Within r²SCAN, hexagonal Hf₆GaSb₂ [P6̄2m, No. 189] is found to have a formation enthalpy of -0.57 eV atom⁻¹.